Q: What does DFT (r2SCAN) give for a Zn atom (bonded to 4 O; 3.24 Å from the defect) at interstitial H (charge -1; as a hydroxyl; nearest metals Zn at 2.5 Å, Ga at 2.6 Å, Zn at 2.6 Å, Ga at 2.8 Å and In at 2.8 Å) in a-InGaZnO4 obtained at a quenching rate of 270 K ps⁻¹ (remark: such values missed their lab check; a learned potential made the glass; it may ionize in a larger cell; metals trap two of the electrons, and in HSE06 such forms are almost never as stable as charge +1)?
A: The ⁶⁷Zn quadrupolar coupling constant C_Q is -28.4 MHz and the EFG tensor asymmetry is 0.61.